Simulation summary

otherwise H-covered InN(0001), reaction H2(g) + C2H5* → H* + C2H6(g) (exchange with a surface group; the molecule's H atom bonds to the surface group's C atom, and the rest of the molecule stays on the surface) at a surface In atom, H on three top atoms in four, a neighbouring In bears H, 1.30 nm² cell; r2SCAN+rVV10; q_Bader of the reacting In atom at the TS: 1.50 e; q_Bader of the reacting C atom at the TS: -0.37 e
pristine InP(110) surface, etch step SOCl2(g) → 2 Cl (each on 1 In) + SO (on 1 In and 1 P) (SOCl2 breaking its S-Cl bond), 1.47 nm² supercell; r2SCAN+rVV10; net Bader charge on the reacting In atom at the saddle point: 0.95 e; net Bader charge on the reacting S atom at the saddle point: 1.68 e; net Bader charge on the reacting Cl atom at the saddle point: -0.35 e